Computed values

Compound  Space group  Case  Method  Remark  Result
β-GaAlO3  C2/m  Pb at the Ga position, Pb doping level: 25%  vdW-DF-cx  doubtful: the moment doesn't fit the electron count, so bands are partly filled on this k-mesh  net spin moment of the cell 0.682 μB; largest spin moment on one atom 0.175 μB
orthorhombic MgGeN2  Pna21  Cu at the Mg position, substitution level 1/8  DFT (LDA)  -  net spin moment of the cell 0.999 μB; largest spin moment on one atom 0.453 μB
B1 RbH  -  neutral vacancy on the H sublattice, 32-atom simulation cell  DFT-PBEsol  -  net spin moment of the cell 1 μB; largest spin moment on one atom 0.014 μB
TiTaO4  I41md  Mn at the Ti position, Mn doping level: 25%  DFT-r2SCAN  -  net spin moment of the cell 6.998 μB; largest spin moment on one atom 4.025 μB
YAlO3  R32  N substituting for O (next to 2 Al and 2 Y), 4.17% N  DFT-PBEsol  -  net spin moment of the cell 1 μB; largest spin moment on one atom 0.523 μB
Mo2S3Te  P3m1  neutral Mo vacancy (next to 3 S and 3 Te), 24-atom cell  PBE+D3(BJ)  doubtful: the moment doesn't fit the electron count, so bands are partly filled on this k-mesh  net spin moment of the cell 0.616 μB; largest spin moment on one atom 0.083 μB
B2NP  R3m  neutral vacancy on the P sublattice, 52-atom simulation cell  DFT (LDA)  doubtful  net spin moment of the cell 1 μB
Ca3PbF8  P4/mmm  Au at the Pb position, substitution level 1/4  PBE+D3(BJ)  -  net spin moment of the cell 1 μB; largest spin moment on one atom 0.606 μB